Simulation summary

Task: estimate the r²SCAN+rVV10//rev-vdW-DF2 result for the elementary step CH3CH(CH3)NCHCHNC(CH2)CH3* → CH3CH(CH3)NCHCHN* + CH3CCH2* on NiSi(111) with mixed Ni/Si termination (remark: the same calculation in rev-vdW-DF2 missed its lab check).
Answer: activation barrier from the adsorbed reactant 1.43 eV and energy of the transition state relative to the gas-phase reactant -3.34 eV

Task: estimate the RPBE + transition-state theory with r²SCAN vibrations result for Al2Ca (space group Fd-3m, No. 227) (Al-rich by 0.2 at.%) (remark: the same calculation in r2SCAN missed its lab check on diffusion in compounds; a lower path may exist).
Answer: Arrhenius activation energy at 300 °C of the net-transport (not tracer) diffusivity of whole formula units 2.16 eV, log10 of the net-transport (not tracer) diffusivity of whole formula units in cm²/s at 100 °C -27.5, log10 of the net-transport (not tracer) diffusivity of whole formula units in cm²/s at 300 °C -19.8 and log10 of the net-transport (not tracer) diffusivity of whole formula units in cm²/s at 400 °C -16.8

Q: What does HSE06 on r²SCAN geometries give for interstitial H (charge 0; as H on metal; nearest metals Zn at 1.7 Å, Zn at 2.6 Å, Ga at 2.9 Å, Ga at 3.2 Å and Zn at 3.3 Å) in a-In–Ga–Zn–O with cation ratio In:Ga:Zn = 1:2:1 (remark: not checked against measurements; a learned potential made the glass; the structure isn't a minimum in HSE06; this form is never the stable one in HSE06)?
A: The standard deviation of the whole ESR pattern from In, Ga and H hyperfine splittings is 18.0 mT, the standard deviation of the whole ESR pattern from In, Ga and H hyperfine splittings (without the nucleus that adds most) is 2.0 mT and the participation ratio of the spin (as a share of a cell of about 170 atoms) is 0.023.

Q: What does r²SCAN-D4//ωB97X-D3(BJ) give for the electron-impact fragmentation of CF3OCH3 gas into the anion CF3O⁻ and the cation CH3⁺ (parent molecule: methyl trifluoromethyl ether) (remark: not checked against measurements)?
A: The thermochemical threshold energy at 0 K is 9.55 eV.

Q: What does RPBE//rev-vdW-DF2 give for the dissociation of adsorbed ScI3 to adsorbed ScI2 and I on Sc/Si-terminated ScSi(010) (unit cell with c < a < b)?
A: The activation barrier from the adsorbed reactant is 0.58 eV and the energy of the transition state relative to the gas-phase reactant is -2.31 eV.

Q: What does DD-r²SCAN give for interstitial N in HfZrO4 (space group Pc) (an ordered alloy, in its lowest form at each charge) (remark: the same atoms are lower as another defect; not checked against measurements)?
A: The transition level above valence band (-1/-3) is 3.88 eV, the pressure coefficient of the transition level's height above the valence band (-1/-3) is 22 meV/GPa and the pressure coefficient of the transition level's depth below the conduction band (-1/-3) is -8 meV/GPa.

Task: estimate the r²SCAN+rVV10//rev-vdW-DF2 result for surface-bound CN on the (10-11) facet of ruthenium (surface cell area 0.93 nm²) (remark: a forced packing, past saturation).
Answer: mean formation energy per adsorbate (11.9 per nm², against CH4(g), NH3(g) and H2(g)) 2.75 eV and mean formation energy per adsorbate (15.1 per nm², against CH4(g), NH3(g) and H2(g)) 3.42 eV

Q: What does r²SCAN ΔSCF give for As on Al's site in wurtzite AlN (space group P63mc) (charge -2, atom: As with 3 N at 2.02 to 2.50 Å, part of the defect) (remark: such values missed their lab check)?
A: The core-level As 3d binding-energy shift (relative to As on Al's site at charge +2) is -5.76 eV, the initial-state part of the As 3d shift (relative to As on Al's site at charge +2) is -5.80 eV and the final-state (screening) part of the As 3d shift (relative to As on Al's site at charge +2) is 0.04 eV.

Q: What does HSE06 on r²SCAN geometries give for an O atom (bonded to 2 Ga and 1 Zn; 2.76 Å from the defect) (the lower in coupling of 2 such) at an O vacancy (charge 0; the missing O was bonded to 2 Ga and 2 Zn; nearest metals Ga at 1.4 Å, Ga at 1.6 Å, Zn at 2.1 Å, Zn at 2.6 Å and Ga at 3.4 Å) in amorphous Ga-Zn oxide (Ga:Zn = 2:1) (remark: such values missed their lab check; a learned potential made the glass)?
A: The quadrupole coupling C_Q of ¹⁷O is 6.09 MHz.

Q: What does r²SCAN + harmonic transition-state theory give for N hopping between interstitial positions in TiAl (space group P4/mmm, No. 123) (fast-diffusion direction, parallel to the (001) plane) (remark: not checked against measurements; run without spin, though r2SCAN would give the crystal moments; reaching this path from the most stable site may cost more)?
A: The log10 of the diffusivity in m²/s (100 °C) is -35.4, the log10 of the diffusivity in m²/s (400 °C) is -22.4, the log10 of the diffusivity in m²/s (800 °C) is -16.4, the activation energy of diffusion (Arrhenius slope at 400 °C) is 2.16 eV and the log10 of the diffusion prefactor D0 in m²/s (400 °C) is -6.2.

Q: What does PBE0-D3(BJ)/SMD//B3LYP-D4 with no outer waters give for the ligand substitution reaction [Au(H2O)4]³⁺ + C3H4N2 → [Au(C3H4N2)(H2O)3]³⁺ + H2O in water (ligand, in any protonation state: imidazole) (remark: the same calculation in ωB97M-V/SMD missed its lab check; the method's mean absolute error on like measurements is 8.8 log units)?
A: The log10 of the binding constant at 25 °C is 21.9.

Task: estimate the rev-vdW-DF2 result for the band of the bend of OH bonded to two Hf (the highest in wavenumber of 4 such; one mode per cell) at the reacting site before the step (O)2HfCl2* + H2O → (O)2HfCl(OH)* + HCl (earlier: HfCl4 binds at O-H and loses Cl as HCl, then the grafted group loses Cl as HCl to another O-H) on hydroxylated monoclinic HfO2(-111), with 2.3 terminal OH and 2.3 bridging OH per nm² (1.3 nm² cell) (remark: such values missed their lab check in r2SCAN+rVV10).
Answer: harmonic wavenumber 1048 cm-1

Task: estimate the RPBE on r²SCAN geometries result for aluminum in place of an nickel atom in amorphous Ni50Ta50 (mean value over the sites sampled) (remark: not checked against measurements; a learned potential made the glass; only 2 sites gave a value; sites were chosen for an easy hop of the host's atom).
Answer: binding energy to a neighbouring Ni vacancy (positive if they attract) -0.12 eV and barrier to hop into a neighbouring Ni vacancy 1.48 eV

Task: estimate the ωB97M-V//ωB97X-D3(BJ) result for the gas-phase silylation MoO2Br2 + SiH2Cl2 → MoO2(SiHCl2)Br + HBr (remark: not checked against measurements).
Answer: activation enthalpy at 298 K (from separated reactants, singlet path) 167.3 kJ/mol

Task: estimate the r²SCAN+rVV10 result for h-BN-like Ga0.75Sc0.25N with 8.33% Gd substitution on the cation sublattice, layers constrained to be planar (0 GPa, Ga32Sc12Gd4N48 quasirandom supercell, single configuration) (remark: not checked against measurements).
Answer: lattice constant a 3.477 Å and lattice constant c 4.627 Å

Q: What does r²SCAN+rVV10//rev-vdW-DF2 give for the reaction AlCl2I* → AlCl2* + I* on Al/Ir-terminated IrAl(110) (remark: this method puts whole depositions too far uphill)?
A: The reaction energy (each species adsorbed separately) is -0.25 eV.

Q: What does harmonic transition-state theory on optB88-vdW//rev-vdW-DF2 give for HCN* → CH* + N* on Si-terminated TiSi(210) (b < c < a) (remark: the same calculation in rev-vdW-DF2 missed its lab check on barriers)?
A: The log10 of the forward rate constant in s⁻¹ (200 °C) is 4.4, the log10 of the forward rate constant in s⁻¹ (300 °C) is 5.9, the log10 of the forward rate constant in s⁻¹ (400 °C) is 7.0, the log10 of the backward rate constant in s⁻¹ (300 °C, per site at unit coverages) is -0.5 and the log10 of the reaction probability per collision from the gas (300 °C) is 0.0.

Q: What does rev-vdW-DF2 give for hexafluoroacetylacetone (enol) adsorbed on bare Mo(110) (coverage 0.89 per nm², intact)?
A: The shortest bond from adsorbate C to surface Mo is 2.17 Å.

Q: What does r²SCAN + Landauer transport give for C at the Σ17 (410)[001] symmetric tilt grain boundary in fcc Cu (interstitial solute, 1.26×10¹⁴ atoms/cm²) (remark: this method missed its lab check on pure metals' clean boundaries; may not be converged)?
A: The specific resistance added to the clean boundary's is 0.167 fΩ m², the specific resistance is 0.296 fΩ m², the mean electron reflection probability is 25.2 % and the Landauer conductance per area is 0.8505 ×10¹⁵ S/m².

Task: estimate the harmonic transition-state theory on r²SCAN+rVV10//rev-vdW-DF2 result for dissociation of adsorbed CH3CH(CH3)NCCH2 into CH3C(CH3)NCCH2* and H* on Si-terminated CoSi2(111) (remark: the same calculation in rev-vdW-DF2 missed its lab check on barriers).
Answer: log10 of the forward rate constant in s⁻¹ (200 °C) 0.8, log10 of the forward rate constant in s⁻¹ (300 °C) 2.9, log10 of the forward rate constant in s⁻¹ (400 °C) 4.4, log10 of the backward rate constant in s⁻¹ (300 °C, per site at unit coverages) 5.8 and log10 of the reaction probability per collision from the gas (300 °C) 0.0

Task: estimate the r²SCAN+rVV10 result for a substrate-free ZrO2 film with a thickness of 7 cation layers, cut parallel to the (010) plane of the polar Pca21 crystal (polar axis along c, clean surfaces) (remark: not checked against measurements).
Answer: mean cation Bader charge in cation layer 1 (counted from the face with the higher vacuum level) 2.60 e, mean cation Bader charge in cation layer 2 (counted from the face with the higher vacuum level) 2.67 e, mean cation Bader charge in cation layer 3 (counted from the face with the higher vacuum level) 2.67 e, mean cation Bader charge in cation layer 4 (counted from the face with the higher vacuum level) 2.68 e, mean cation Bader charge in cation layer 5 (counted from the face with the higher vacuum level) 2.68 e and mean cation Bader charge in cation layer 6 (counted from the face with the higher vacuum level) 2.67 e

Q: What does ωB97M-V/SMD//B3LYP-D4 give for hydrolytic Si–N scission by the acid H3O⁺(aq) in a Si(NHSiH3)2(NH2)-NHSiH3 cluster representing silicon nitride (3 additional explicit water molecules, 1 M etchant, associative mechanism) (remark: this method missed its lab check; in ωB97M-V/SMD it lies below a neighboring minimum, so is no barrier from that side)?
A: The Gibbs energy of the second transition state relative to the separated reactants (H transfer, 25 °C) is 12.6 kJ/mol.

Q: What does LAK on r²SCAN geometries give for an O atom (bonded to 3 Ga; 3.76 Å from the defect) at an O vacancy holding one H (charge -1; as H on metal; the missing O was bonded to 3 In and 1 Ga; nearest metals Ga at 2.0 Å, Ga at 2.2 Å, In at 2.3 Å, In at 2.3 Å and In at 2.9 Å) in glassy InGaZnO4 (remark: such values missed their lab check; a learned potential made the glass; metals trap two of the electrons, and in HSE06 such forms are almost never as stable as charge +1; includes a lasting rearrangement of the glass)?
A: The quadrupole coupling C_Q of ¹⁷O is 5.51 MHz.

Q: What does r²SCAN+rVV10 give for a 5-layer stack of WSe2 in AbA BaB AcA BaB AbA stacking (sites lettered from the bottom, anions in capitals)?
A: The spacing between the facing atomic planes of layers 1 and 2 (from the bottom) is 3.267 Å, the spacing between the facing atomic planes of layers 2 and 3 (from the bottom) is 3.273 Å, the spacing between the facing atomic planes of layers 3 and 4 (from the bottom) is 3.273 Å and the spacing between the facing atomic planes of layers 4 and 5 (from the bottom) is 3.267 Å.

Task: estimate the RPBE result for interstitial N at the (211) twin boundary in θ-CuAl2 (one solute atom per 0.74 nm²) (remark: not checked against measurements).
Answer: Rice-Wang change in the work of separation per solute atom (negative if embrittling) (solute left where the cleavage finds it) 0.21 eV

Task: estimate the PBEsol + Boltzmann transport with a constant relaxation time result for CuSe2 (space group Pnnm) (r2SCAN structure, axes c < a < b) (remark: the same calculation in r2SCAN missed its lab check on Hall coefficients for a constant mean free path).
Answer: ordinary weak-field Hall coefficient at 295 K (negative if electron-like) (field along a) 1.46 ×10⁻¹⁰ m³/C, ordinary weak-field Hall coefficient at 295 K (negative if electron-like) (field along b) 2.43 ×10⁻¹⁰ m³/C, ordinary weak-field Hall coefficient at 295 K (negative if electron-like) (field along c) 3.51 ×10⁻¹⁰ m³/C and ordinary weak-field Hall coefficient at 295 K (negative if electron-like) (averaged over directions) 2.47 ×10⁻¹⁰ m³/C

Q: What does HSE06 on r²SCAN geometries give for an In atom (neighbours O at 2.08, 2.11, 2.12, 2.22 and 2.24 Å; nearest metal In at 3.27 Å; 4.89 Å from the defect) at an O vacancy (charge +1; the missing O was bonded to 3 In and 1 Zn; nearest metals In at 1.7 Å, Zn at 2.4 Å, In at 2.7 Å, In at 2.9 Å and In at 2.9 Å) in amorphous In-Zn oxide (In:Zn = 5:1) (remark: a learned potential made the glass; it may ionize in a larger cell; this form is never the stable one in HSE06)?
A: The net s spin on the atom (in its PAW sphere) is 0.007 electrons, the net p spin on the atom (in its PAW sphere) is 0.003 electrons and the net d spin on the atom (in its PAW sphere) is 0.000 electrons.

Task: estimate the ωB97M-V//ωB97X-D3(BJ) result for the gas-phase reaction CoCp(CO)2 + Si(CH3)(OSiH3)3 → Co(CH3)(CO)2 + Si(OSiH3)3(cyclo[CHCHCHCHCH]) (second reactant: a molecular model of a methyl; surface modeled: a low-k organosilicate) (remark: not checked against measurements).
Answer: activation enthalpy at 298 K (from separated reactants, triplet path) 231.6 kJ/mol

Task: estimate the LDA result for wurtzite ZnO with Mg on 25% of the cation sites, with the dopants confined to every second basal plane (stress-free, Zn36Mg12O48 cell) (remark: the same calculation in r2SCAN+rVV10 missed its lab check).
Answer: optical permittivity perpendicular to c 4.24 and optical permittivity along c 4.27

Task: estimate the ωB97M(2)//PBE0-D3(BJ) result for the gas-phase reaction [ZnHBr]2 → 2 ZnHBr (remark: not checked against measurements).
Answer: dissociation enthalpy at 298 K 68.7 kJ/mol

Task: estimate the LAK on r²SCAN geometries result for the metal with the most spin at interstitial H (charge 0; with a neutral H atom or a hole on O) in amorphous In-Zn-O with In:Zn = 1:5 (remark: a learned potential made the glass; the isotropic part lacks core polarization; such forms are almost never the stable ones; some sites aren't minima in HSE06; some sites ionize in HSE06).
Answer: isotropic ⁶⁷Zn hyperfine coupling (mean over 10 sites where that is Zn) -31.0 MHz, isotropic ⁶⁷Zn hyperfine coupling (lowest of 10 sites where that is Zn) -52.0 MHz, isotropic ⁶⁷Zn hyperfine coupling (highest of 10 sites where that is Zn) 1.0 MHz and scatter (1σ) of the isotropic ⁶⁷Zn hyperfine coupling (over 10 sites where that is Zn) 17 MHz

Q: What does ωB97M-V//ωB97X-D3(BJ) give for the gas-phase dissociative ionization e⁻ + H2S → SH⁺ + H + 2 e⁻ (remark: not checked against measurements)?
A: The thermochemical threshold energy at 0 K is 14.25 eV.